a Si dangling bond (backed by two C and one N) near the interface of nitrided SiO2 on 4H-SiC(11-20), 0.6 Å into the 4H-SiC from interface 2, total charge +1, reaction: Si-H + H in a bond of the channel → bare Si + H2 by HSE06 hybrid DFT (remark: one path at one site in one model; the bonds that change differ from those named; this method missed its lab check) → energy of the initial state relative to the neutral dangling bond alone, H2 in the gas and a hole at the valence edge of 4H-SiC -1.46 eV, energy of the transition state relative to the neutral dangling bond alone, H2 in the gas and a hole at the valence edge of 4H-SiC -0.51 eV, energy of the final state relative to the neutral dangling bond alone, H2 in the gas and a hole at the valence edge of 4H-SiC -1.56 eV